Calculated properties

A neutral Ga vacancy (site 1 of 5) in Ga$_{5}$AlAs$_{6}$ [P3m1] (48-atom cell) was studied in DFT (LDA) (remark: doubtful: the moment doesn't fit the electron count, so bands are partly filled on this k-mesh), where its calculated HOMO-LUMO gap equals 0.000 eV.

Within HSE06@PBE, a neutral N vacancy in nitratine (NaNO$_{3}$) [R$\bar{3}$c] (40-atom cell) is found to have a calculated HOMO-LUMO gap of 3.315 eV, a total magnetic moment per cell of 1 μB and a maximum atom-resolved spin moment of 0.264 μB.

Within DFT-PBE, neutral interstitial H in B$_{2}$NP [R3m] (28-atom cell) is found to have a calculated HOMO-LUMO gap of 0.000 eV.

Within DFT-PBEsol, Bi substituting for Sn (site 1 of 2) in Sn3N4 [P31c] (1 in 12) is found to have a calculated HOMO-LUMO gap of 0.000 eV.

Ge incorporated on the Sb sublattice (site 1 of 2) in In$_{7}$As$_{4}$Sb$_{3}$ [P1] (1 in 6) was studied in DFT-r2SCAN, where its calculated HOMO-LUMO gap equals 0.000 eV.

CuCrS$_{2}$ [R3m] was studied in DFT-PBEsol (remark: doubtful), where its calculated HOMO-LUMO gap equals 0.124 eV.

Nb incorporated on the Ti sublattice in cubic SrTiO$_{3}$ (1 in 8) was studied in DFT-HSE06, where its calculated HOMO-LUMO gap equals 0.000 eV.

Within GFN1-xTB (tight binding), neutral S on the Mo site in a sheet of MoW$_{2}$S$_{6}$ (36-atom cell) is found to have a calculated HOMO-LUMO gap of 0.585 eV.

A neutral S vacancy (site 2 of 3) in ordered MoS$_{1.5}$Te$_{0.5}$ [P3m1] (24-atom cell) was studied in PBE+D3(BJ), where its calculated HOMO-LUMO gap equals 0.000 eV.

Within GFN1-xTB (tight binding), Bi substituting for Mo in a sheet of WMoS4 (25% Bi) is found to have a calculated HOMO-LUMO gap of 0.000 eV.

A neutral Ga vacancy (site 3 of 4) in Ga$_{2}$AlAs$_{2}$Sb [P1] (24-atom cell) was studied in DFT-PBE, where its calculated HOMO-LUMO gap equals 0.000 eV and its calculated widest gap in the density of states around E$_{F}$ equals 0.220 eV.

A neutral H interstitial in K2NiF4 [Fmmm] (28-atom cell) was studied in PBEsol+U, where its calculated HOMO-LUMO gap equals 1.152 eV.